Q: What does rev-vdW-DF2 give for palladium cluster (n = 3) on a monolayer MoS2 support (not reacted with the substrate) (remark: the same calculation in r2SCAN+rVV10 missed its lab check)?
A: The energy of the heaped or upright form less the flat-lying form is 1.30 eV.

Task: estimate the r²SCAN result for an O atom (bonded to 1 In, 1 Ga and 1 Zn; 3.05 Å from the defect) at an O vacancy (charge 0; the missing O was bonded to 2 In and 2 Zn; nearest metals Zn at 1.5 Å, Zn at 1.9 Å, In at 1.9 Å, In at 2.4 Å and Ga at 3.5 Å) in a-InGaZnO4 (cooling rate 270 K/ps) (remark: such values missed their lab check; a learned potential made the glass).
Answer: quadrupole coupling C_Q of ¹⁷O 4.87 MHz and field-gradient asymmetry η 0.74

Task: estimate the r²SCAN + Boltzmann transport with a constant mean free path result for PdTl2 (I4/mcm) (crystal structure from r2SCAN) (remark: this method missed its lab check; the mean Hall coefficient's sign depends on the scattering that is assumed; the bands' parts of the mean Hall coefficient nearly cancel, so unequal scattering could change even its sign).
Answer: ordinary weak-field Hall coefficient at 295 K (negative if electron-like) (field along a) -1.20 ×10⁻¹⁰ m³/C, ordinary weak-field Hall coefficient at 295 K (negative if electron-like) (field along c) -1.64 ×10⁻¹⁰ m³/C and ordinary weak-field Hall coefficient at 295 K (negative if electron-like) (averaged over directions) -1.34 ×10⁻¹⁰ m³/C

Q: What does PBE0-D3(BJ)//ωB97X-D3(BJ) give for the gas-phase dissociative ionization e⁻ + SnHEt2 → SnEt2 + H⁺ + 2 e⁻ (remark: not checked against measurements)?
A: The thermochemical threshold energy at 0 K is 15.62 eV.